Computed values

We ran r²SCAN on AlZn3Au12 (space group P4/mmm, No. 123) and found that its free-carrier plasma frequency is 7.47 eV, its rms Fermi velocity ⟨v_F²⟩^(1/2) is 10.6 ×10⁵ m/s, its resistivity–mean free path product (ρλ) is 9.66 ×10⁻¹⁶ Ω m², its lowest plasma frequency ωp is 7.14 eV, its Drude plasma energy (maximum over directions) is 7.62 eV and its electrical resistivity times electron mean free path (ρ·λ) for transport along the best axis is 9.28 ×10⁻¹⁶ Ω m².
We ran r²SCAN+rVV10 on La6CBi2 (space group Fm-3m) and found that its free-carrier plasma frequency is 3.34 eV, its rms Fermi velocity ⟨v_F²⟩^(1/2) is 3.72 ×10⁵ m/s and its resistivity–mean free path product (ρλ) is 18.5 ×10⁻¹⁶ Ω m².
We ran r²SCAN on MnCo5Al4 (space group P4/mmm) and found that its free-carrier plasma frequency is 3.24 eV, its rms Fermi velocity ⟨v_F²⟩^(1/2) is 4.24 ×10⁵ m/s, its resistivity–mean free path product (ρλ) is 23.2 ×10⁻¹⁶ Ω m², its lowest plasma frequency ωp is 2.54 eV, its Drude plasma energy (maximum over directions) is 3.54 eV and its electrical resistivity times electron mean free path (ρ·λ) for transport along the best axis is 19.5 ×10⁻¹⁶ Ω m².
We ran r²SCAN on Sn3Nb12Sb (space group Pmmm, No. 47) and found that its free-carrier plasma frequency is 2.94 eV, its rms Fermi velocity ⟨v_F²⟩^(1/2) is 1.99 ×10⁵ m/s, its resistivity–mean free path product (ρλ) is 13.4 ×10⁻¹⁶ Ω m², its lowest plasma frequency ωp is 2.92 eV, its Drude plasma energy (maximum over directions) is 2.96 eV and its electrical resistivity times electron mean free path (ρ·λ) for transport along the best axis is 13.2 ×10⁻¹⁶ Ω m².
When Al2Ag4Mg3 (space group C2/m, No. 12) is calculated with r²SCAN, the free-carrier plasma frequency is 6.29 eV, the rms Fermi velocity ⟨v_F²⟩^(1/2) is 10.2 ×10⁵ m/s, the resistivity–mean free path product (ρλ) is 13.4 ×10⁻¹⁶ Ω m², the lowest plasma frequency ωp is 5.84 eV, the Drude plasma energy (maximum over directions) is 6.54 eV and the electrical resistivity times electron mean free path (ρ·λ) for transport along the best axis is 12.0 ×10⁻¹⁶ Ω m².
When Mg2PuCe6 (space group C2/m, No. 12) is calculated with r²SCAN, the free-carrier plasma frequency is 1.49 eV, the rms Fermi velocity ⟨v_F²⟩^(1/2) is 1.42 ×10⁵ m/s, the resistivity–mean free path product (ρλ) is 36.9 ×10⁻¹⁶ Ω m², the lowest plasma frequency ωp is 1.36 eV, the Drude plasma energy (maximum over directions) is 1.59 eV and the electrical resistivity times electron mean free path (ρ·λ) for transport along the best axis is 30.6 ×10⁻¹⁶ Ω m².
When Hf2Nb2Au (space group I4/mmm) is calculated with r²SCAN, the free-carrier plasma frequency is 4.63 eV, the rms Fermi velocity ⟨v_F²⟩^(1/2) is 4.54 ×10⁵ m/s, the resistivity–mean free path product (ρλ) is 10.7 ×10⁻¹⁶ Ω m², the lowest plasma frequency ωp is 3.73 eV, the Drude plasma energy (maximum over directions) is 5.02 eV and the electrical resistivity times electron mean free path (ρ·λ) for transport along the best axis is 8.99 ×10⁻¹⁶ Ω m².
When AuK3I (space group P21/m, No. 11) is calculated with r²SCAN+rVV10, the free-carrier plasma frequency is 1.79 eV, the rms Fermi velocity ⟨v_F²⟩^(1/2) is 4.56 ×10⁵ m/s, the resistivity–mean free path product (ρλ) is 73.2 ×10⁻¹⁶ Ω m², the lowest plasma frequency ωp is 0.81 eV, the Drude plasma energy (maximum over directions) is 2.30 eV and the electrical resistivity times electron mean free path (ρ·λ) for transport along the best axis is 45.4 ×10⁻¹⁶ Ω m².
When CrZrAs (space group P-62m, No. 189) is calculated with r²SCAN, the free-carrier plasma frequency is 1.85 eV, the rms Fermi velocity ⟨v_F²⟩^(1/2) is 1.75 ×10⁵ m/s, the resistivity–mean free path product (ρλ) is 32.4 ×10⁻¹⁶ Ω m², the lowest plasma frequency ωp is 1.35 eV, the Drude plasma energy (maximum over directions) is 2.57 eV and the electrical resistivity times electron mean free path (ρ·λ) for transport along the best axis is 18.8 ×10⁻¹⁶ Ω m².
We ran r²SCAN on Al8HfSc3 (space group P3m1, No. 156) and found that its free-carrier plasma frequency is 3.07 eV, its rms Fermi velocity ⟨v_F²⟩^(1/2) is 3.64 ×10⁵ m/s, its resistivity–mean free path product (ρλ) is 20.3 ×10⁻¹⁶ Ω m², its lowest plasma frequency ωp is 2.52 eV, its Drude plasma energy (maximum over directions) is 3.31 eV and its electrical resistivity times electron mean free path (ρ·λ) for transport along the best axis is 17.3 ×10⁻¹⁶ Ω m².
We ran r²SCAN on Al8Ag3Y3 (space group Immm, No. 71) and found that its free-carrier plasma frequency is 2.52 eV, its rms Fermi velocity ⟨v_F²⟩^(1/2) is 4.04 ×10⁵ m/s, its resistivity–mean free path product (ρλ) is 36.6 ×10⁻¹⁶ Ω m², its lowest plasma frequency ωp is 2.14 eV, its Drude plasma energy (maximum over directions) is 2.77 eV and its electrical resistivity times electron mean free path (ρ·λ) for transport along the best axis is 32.7 ×10⁻¹⁶ Ω m².
When Rh3Sr2Sb (space group P63/mmc, No. 194) is calculated with r²SCAN, the free-carrier plasma frequency is 2.79 eV, the rms Fermi velocity ⟨v_F²⟩^(1/2) is 3.14 ×10⁵ m/s, the resistivity–mean free path product (ρλ) is 21.9 ×10⁻¹⁶ Ω m², the lowest plasma frequency ωp is 2.49 eV, the Drude plasma energy (maximum over directions) is 3.32 eV and the electrical resistivity times electron mean free path (ρ·λ) for transport along the best axis is 15.7 ×10⁻¹⁶ Ω m².
We ran r²SCAN on Y5MgRh6 (space group Immm) and found that its free-carrier plasma frequency is 4.13 eV, its rms Fermi velocity ⟨v_F²⟩^(1/2) is 6.35 ×10⁵ m/s, its resistivity–mean free path product (ρλ) is 19.3 ×10⁻¹⁶ Ω m², its lowest plasma frequency ωp is 3.70 eV, its Drude plasma energy (maximum over directions) is 4.49 eV and its electrical resistivity times electron mean free path (ρ·λ) for transport along the best axis is 17.2 ×10⁻¹⁶ Ω m².
When Cu2AgGeF8 (space group P-1, No. 2) is calculated with r²SCAN+U, the free-carrier plasma frequency is 0.41 eV, the rms Fermi velocity ⟨v_F²⟩^(1/2) is 0.48 ×10⁵ m/s, the resistivity–mean free path product (ρλ) is 150 ×10⁻¹⁶ Ω m², the lowest plasma frequency ωp is 0.25 eV, the Drude plasma energy (maximum over directions) is 0.49 eV and the electrical resistivity times electron mean free path (ρ·λ) for transport along the best axis is 106 ×10⁻¹⁶ Ω m².
We ran r²SCAN on Ag5IrSc6 (space group Cmmm, No. 65) and found that its free-carrier plasma frequency is 4.14 eV, its rms Fermi velocity ⟨v_F²⟩^(1/2) is 4.31 ×10⁵ m/s, its resistivity–mean free path product (ρλ) is 13.2 ×10⁻¹⁶ Ω m², its lowest plasma frequency ωp is 3.55 eV, its Drude plasma energy (maximum over directions) is 4.80 eV and its electrical resistivity times electron mean free path (ρ·λ) for transport along the best axis is 10.6 ×10⁻¹⁶ Ω m².
We ran r²SCAN on Cu4Mg7Ca3 (space group C2/m, No. 12) and found that its free-carrier plasma frequency is 4.62 eV, its rms Fermi velocity ⟨v_F²⟩^(1/2) is 6.07 ×10⁵ m/s, its resistivity–mean free path product (ρλ) is 15.2 ×10⁻¹⁶ Ω m², its lowest plasma frequency ωp is 3.73 eV, its Drude plasma energy (maximum over directions) is 5.50 eV and its electrical resistivity times electron mean free path (ρ·λ) for transport along the best axis is 11.3 ×10⁻¹⁶ Ω m².
We ran r²SCAN on Y2MgZn2 (space group Cmmm) and found that its free-carrier plasma frequency is 4.08 eV, its rms Fermi velocity ⟨v_F²⟩^(1/2) is 4.00 ×10⁵ m/s, its resistivity–mean free path product (ρλ) is 12.9 ×10⁻¹⁶ Ω m², its lowest plasma frequency ωp is 3.76 eV, its Drude plasma energy (maximum over directions) is 4.54 eV and its electrical resistivity times electron mean free path (ρ·λ) for transport along the best axis is 9.96 ×10⁻¹⁶ Ω m².
When NiPO4 (space group C2, No. 5) is calculated with r²SCAN+U, the free-carrier plasma frequency is 0.79 eV, the rms Fermi velocity ⟨v_F²⟩^(1/2) is 1.68 ×10⁵ m/s, the resistivity–mean free path product (ρλ) is 137 ×10⁻¹⁶ Ω m², the lowest plasma frequency ωp is 0.47 eV, the Drude plasma energy (maximum over directions) is 0.94 eV and the electrical resistivity times electron mean free path (ρ·λ) for transport along the best axis is 103 ×10⁻¹⁶ Ω m².
When Pd4SrSi12 (space group Im-3, No. 204) is calculated with r²SCAN, the free-carrier plasma frequency is 3.88 eV, the rms Fermi velocity ⟨v_F²⟩^(1/2) is 4.58 ×10⁵ m/s and the resistivity–mean free path product (ρλ) is 16.0 ×10⁻¹⁶ Ω m².
When Co3FeLaB (space group P6/mmm, No. 191) is calculated with r²SCAN, the free-carrier plasma frequency is 3.16 eV, the rms Fermi velocity ⟨v_F²⟩^(1/2) is 2.63 ×10⁵ m/s, the resistivity–mean free path product (ρλ) is 16.4 ×10⁻¹⁶ Ω m², the lowest plasma frequency ωp is 2.40 eV, the Drude plasma energy (maximum over directions) is 4.28 eV and the electrical resistivity times electron mean free path (ρ·λ) for transport along the best axis is 10.9 ×10⁻¹⁶ Ω m².
When ZnRu2V (space group Fm-3m, No. 225) is calculated with r²SCAN, the free-carrier plasma frequency is 4.89 eV, the rms Fermi velocity ⟨v_F²⟩^(1/2) is 3.83 ×10⁵ m/s and the resistivity–mean free path product (ρλ) is 8.55 ×10⁻¹⁶ Ω m².
When PdSr4 (space group Pm-3m, No. 221) is calculated with r²SCAN, the free-carrier plasma frequency is 2.96 eV, the rms Fermi velocity ⟨v_F²⟩^(1/2) is 4.54 ×10⁵ m/s and the resistivity–mean free path product (ρλ) is 27.8 ×10⁻¹⁶ Ω m².
When Al2Pt3Pd2 (space group C2/m, No. 12) is calculated with r²SCAN, the free-carrier plasma frequency is 4.86 eV, the rms Fermi velocity ⟨v_F²⟩^(1/2) is 5.48 ×10⁵ m/s, the resistivity–mean free path product (ρλ) is 12.5 ×10⁻¹⁶ Ω m², the lowest plasma frequency ωp is 4.54 eV, the Drude plasma energy (maximum over directions) is 5.14 eV and the electrical resistivity times electron mean free path (ρ·λ) for transport along the best axis is 11.6 ×10⁻¹⁶ Ω m².
When Zn2Ni4Ca3 (space group C2/m, No. 12) is calculated with r²SCAN, the free-carrier plasma frequency is 3.96 eV, the rms Fermi velocity ⟨v_F²⟩^(1/2) is 4.89 ×10⁵ m/s, the resistivity–mean free path product (ρλ) is 16.1 ×10⁻¹⁶ Ω m², the lowest plasma frequency ωp is 3.13 eV, the Drude plasma energy (maximum over directions) is 5.04 eV and the electrical resistivity times electron mean free path (ρ·λ) for transport along the best axis is 10.8 ×10⁻¹⁶ Ω m².
When WFe2Ir (space group P4/mmm) is calculated with r²SCAN, the free-carrier plasma frequency is 5.35 eV, the rms Fermi velocity ⟨v_F²⟩^(1/2) is 5.08 ×10⁵ m/s, the resistivity–mean free path product (ρλ) is 9.63 ×10⁻¹⁶ Ω m², the lowest plasma frequency ωp is 5.16 eV, the Drude plasma energy (maximum over directions) is 5.72 eV and the electrical resistivity times electron mean free path (ρ·λ) for transport along the best axis is 8.05 ×10⁻¹⁶ Ω m².
When Pd6La2P3 (space group P-62m, No. 189) is calculated with r²SCAN, the free-carrier plasma frequency is 2.80 eV, the rms Fermi velocity ⟨v_F²⟩^(1/2) is 3.79 ×10⁵ m/s, the resistivity–mean free path product (ρλ) is 25.4 ×10⁻¹⁶ Ω m², the lowest plasma frequency ωp is 2.65 eV, the Drude plasma energy (maximum over directions) is 3.09 eV and the electrical resistivity times electron mean free path (ρ·λ) for transport along the best axis is 20.4 ×10⁻¹⁶ Ω m².
We ran r²SCAN on Pt2Zr4N (space group Fd-3m, No. 227) and found that its free-carrier plasma frequency is 1.03 eV, its rms Fermi velocity ⟨v_F²⟩^(1/2) is 2.10 ×10⁵ m/s and its resistivity–mean free path product (ρλ) is 103 ×10⁻¹⁶ Ω m².
When Sc2AuZn2 (space group Cm) is calculated with r²SCAN, the free-carrier plasma frequency is 2.51 eV, the rms Fermi velocity ⟨v_F²⟩^(1/2) is 2.66 ×10⁵ m/s, the resistivity–mean free path product (ρλ) is 22.7 ×10⁻¹⁶ Ω m², the lowest plasma frequency ωp is 2.04 eV, the Drude plasma energy (maximum over directions) is 2.89 eV and the electrical resistivity times electron mean free path (ρ·λ) for transport along the best axis is 17.6 ×10⁻¹⁶ Ω m².
When Pd6UCa (space group P4/mmm, No. 123) is calculated with r²SCAN, the free-carrier plasma frequency is 2.96 eV, the rms Fermi velocity ⟨v_F²⟩^(1/2) is 4.27 ×10⁵ m/s, the resistivity–mean free path product (ρλ) is 25.6 ×10⁻¹⁶ Ω m², the lowest plasma frequency ωp is 2.16 eV, the Drude plasma energy (maximum over directions) is 3.29 eV and the electrical resistivity times electron mean free path (ρ·λ) for transport along the best axis is 21.8 ×10⁻¹⁶ Ω m².
We ran r²SCAN on Ga6Rh7La4 (space group Im-3m, No. 229) and found that its free-carrier plasma frequency is 3.29 eV, its rms Fermi velocity ⟨v_F²⟩^(1/2) is 3.97 ×10⁵ m/s and its resistivity–mean free path product (ρλ) is 18.9 ×10⁻¹⁶ Ω m².
We ran r²SCAN+rVV10 on InSb3 (space group Amm2) and found that its free-carrier plasma frequency is 4.87 eV, its rms Fermi velocity ⟨v_F²⟩^(1/2) is 10.2 ×10⁵ m/s, its resistivity–mean free path product (ρλ) is 23.9 ×10⁻¹⁶ Ω m², its lowest plasma frequency ωp is 2.80 eV, its Drude plasma energy (maximum over directions) is 6.94 eV and its electrical resistivity times electron mean free path (ρ·λ) for transport along the best axis is 13.0 ×10⁻¹⁶ Ω m².
We ran r²SCAN on Au2IrY5 (space group Pbam, No. 55) and found that its free-carrier plasma frequency is 2.15 eV, its rms Fermi velocity ⟨v_F²⟩^(1/2) is 2.32 ×10⁵ m/s, its resistivity–mean free path product (ρλ) is 28.9 ×10⁻¹⁶ Ω m², its lowest plasma frequency ωp is 1.77 eV, its Drude plasma energy (maximum over directions) is 2.72 eV and its electrical resistivity times electron mean free path (ρ·λ) for transport along the best axis is 23.2 ×10⁻¹⁶ Ω m².